Compound; System; Functional; Remark; Result
unsaturated bond on a Ge atom bonded to three other Ge atoms, close to the interface of Al2O3 on Ge(001); depth 0.3 Å in the Ge, upper (001) face against Al2O3, interface 1; TASK; "one site in one model; includes a wider rearrangement of the stack; the same calculation in HSE06 failed its lab check on Si and SiC"; trap energy E_T − E_V for the +1/-1 transition, referenced to the Ge valence band 0.69 eV
O dangling bond on a single Ge near the GeO2/Ge(001) interface (model 2); d_int = 4.3 Å (in a-GeO2, from interface #2); hybrid DFT (HSE06); "one site in one model; one charge is only metastable; this method missed its lab check"; "trap energy E_T − E_V for the 0/-1 transition, referenced to the Ge valence band -1.03 eV; trap depth below the Ge conduction band, 0/-1 transition 1.69 eV; thermodynamic transition level ε(0/-1) relative to the valence band maximum of amorphous GeO2 2.28 eV; trap level (0/-1) below E_C of a-GeO2 2.90 eV"